According to r2SCAN+rVV10, a 5-layer stack of BN in Ab Ca Ac Cb Bc stacking (stacking order: bottom → top, anions: uppercase) (remark: not checked against measurements) has a mean electrostatic potential at layer 2's atoms minus layer 1's (from the bottom) of -91.1 mV, an electron transfer upward from layer 1 to layer 2 of 2.97 ×10¹² cm⁻², a mean electrostatic potential at layer 3's atoms minus layer 2's (from the bottom) of 1.9 mV, an electron transfer upward from layer 2 to layer 3 of -0.01 ×10¹² cm⁻², a mean electrostatic potential at layer 4's atoms minus layer 3's (from the bottom) of 118.7 mV and an electron transfer upward from layer 3 to layer 4 of -3.25 ×10¹² cm⁻².